Calculated properties

## an extra Ni atom in amorphous Si2N2O, charge -1, mean over cells' lowest sites
r2SCAN results
remark: this method missed its lab check; a learned potential made the glass; the guest binds to a flaw of the glass in some cells
separation of the nickel atom from its closest neighbor: 2.02 angstrom

## extra Ni atom in amorphous SiOₓ with x = 1.75, charge state 0, averaged over the lowest-energy site in each cell
r2SCAN results
remark: this method missed its lab check; the glass is a bond-switching model
separation of the nickel atom from its closest neighbor: 1.98 angstrom

## gallium(III) arsenide in F-43m, As-core undissociated 60° dislocation with Ni on the Ga site,, Burgers vector 1/2⟨110⟩, line along ⟨110⟩, glide plane (111), core structure: glide set, with a 5/7 ring and a single period, one defect per 16.0 Å of line
r2SCAN results
remark: an electronic state is unsure
nearest-neighbor distance of Ni at the dislocation core, charge state -1: 2.35 angstrom
Löwdin atomic charge of Ni at the dislocation core (defect charge state -1): 0.75 e
Hirshfeld moment on the Ni atom at the dislocation core (q = -1): 1.16 μ_B
distance from the dislocation core center to the most stable site, q = -1: 2.7 angstrom
percentage excess in Voronoi volume, in the pristine core, at its preferred site in charge state -1: -1.8 %

## Ni interstitial in a-LaAlO3, charge state 0, averaged over the lowest-energy site in each cell
r2SCAN results
remark: this method missed its lab check; a learned potential made the glass
separation of the nickel atom from its closest neighbor: 1.81 angstrom

## gallium(III) nitride in P63mc, Ni substituting for Ga at an undissociated basal screw dislocation, Burgers vector 1/3⟨11-20⟩, line along ⟨11-20⟩, core structure: shuffle set, in the middle of a six-membered ring, one defect per 12.7 Å of line
r2SCAN results
shortest interatomic distance from Ni in the bulk crystal (charge state 0): 1.94 angstrom
net charge on the nickel atom from Löwdin population analysis, for the bulk defect with total charge 0: 1.37 e
Hirshfeld-projected atomic moment of nickel in the bulk for defect charge 0: 1.85 μ_B
ΔV_rel (bulk, q = 0): -0.6 Å^3